Computed values

[PBEsol] isolated Mo adatom on Cu(100) with 25% Mg in the top layer (remark: the same calculation in r2SCAN+rVV10 missed its lab check on metal adatoms; the adatom is metastable, as it's lower once it enters or rearranges the surface; the added element's arrangement is assumed): adsorption energy referenced to the isolated gas-phase atom (negative if bound) = -2.980 eV
[RPBE] a single Cu adatom on Ru(0001) with Zn in a quarter of its top layer (remark: the same calculation in r2SCAN+rVV10 missed its lab check on metal adatoms; the added element's arrangement is assumed): adsorption energy referenced to the isolated gas-phase atom (negative if bound) = -2.757 eV